Calculated properties

| Crystal | Case | Method | Remark | Result |
|---|---|---|---|---|
| aqueous reaction Si(SiH3)3-OH + H3PO4 (Si–O cleavage, silicon cluster model) | 3 additional explicit water molecules, 1 M etchant, direct pathway without adduct formation | LC-ωPBE-D3(BJ)/SMD//B3LYP-D4 | this method missed its lab check; the change with temperature is unreliable | log10 of the Eyring rate constant per bond (s⁻¹) at 80 °C and 1 M etchant 3.3; log10 of the Eyring rate constant per bond (s⁻¹) at 160 °C and 1 M etchant 3.3 |
| Zn-O cleavage step in wet etching of In, Ga, Zn or Sn oxide (e.g. IGZO or ITO) with aqueous H3PO4 (cluster model Zn(OH)(H2O)2-OGa(OH)2(H2O)) | microsolvated by 3 extra waters, 1 mol/L etchant, metal binds the entering ligand first | ωB97M-V/C-PCM//B3LYP-D4 | this method missed its lab check; the change with temperature is unreliable; the metal has fewer neighbors than in many solids, so may react far more easily than its film; the metal may hold too few waters; ωB97M-V's barriers on metals are below measured ones; forms with a further bridge, which can be much lower, were left out | log10 of the Eyring rate constant per bond (s⁻¹) at 80 °C and 1 M etchant 9.7; log10 of the Eyring rate constant per bond (s⁻¹) at 160 °C and 1 M etchant 10.2 |
| the aqueous cleavage of the Si-O bond of Si(OSiH3)2F-OSiH3 (a cluster model of SiO2) by water (helped by ethylenediamine) | 3 further explicit waters, etchant at 1 mol/L, associative path | LC-ωPBE-D3(BJ)/SMD//B3LYP-D4 | this method missed its lab check; the change with temperature is unreliable | log10 of the Eyring rate constant per bond (s⁻¹) at 80 °C and 1 M etchant 5.0 |
| the aqueous oxidation of the Si-P bond of SiH2(OH)-PH2 (a cluster model of phosphorus-doped silicon) by peracetic acid | 3 further explicit waters, etchant at 1 mol/L, multistep oxidation | r²SCAN-D4/SMD//B3LYP-D4 | this method missed its lab check; the change with temperature is unreliable; B3LYP-D4 and ωB97M-V disagree, so the saddle may be misplaced | log10 of the Eyring rate constant per bond (s⁻¹) at 80 °C and 1 M etchant 4.6 |